Calculated properties

TiMnRhGe in F-43m, +1.6% biaxial strain in the (001) plane by HISS -> cell volume per atom 13.2 Å3/atom
Ga$_2$AlNAs$_2$ in I$\bar{4}$m2 by SOGGA11 -> cell volume per atom 18.4 Å3/atom